First-principles data

## rhombohedral Pb₄S₂SeTe (space group R3m, rhombohedral), -2% biaxial strain parallel to (0001)
DFT-PBE results
out-of-plane strain ε_⊥ for the (0001) orientation: 2.029 %

## rhombohedral ScIn₂GaO₆ (space group R3, rhombohedral), +2% biaxial strain parallel to (0001)
DFT-PBE results
out-of-plane strain ε_⊥ for the (0001) orientation: -1.769 %

## rhombohedral Ge₇Si₃ (space group R3m, rhombohedral), -3% biaxial strain parallel to (0001)
DFT-PBEsol results
out-of-plane strain ε_⊥ for the (0001) orientation: 1.316 %

## hexagonal Sc₂Ta₂Al₃ (space group P6/mmm, hexagonal), +0.5% biaxial strain parallel to (0001)
DFT-PBEsol results
out-of-plane strain ε_⊥ for the (0001) orientation: -0.208 %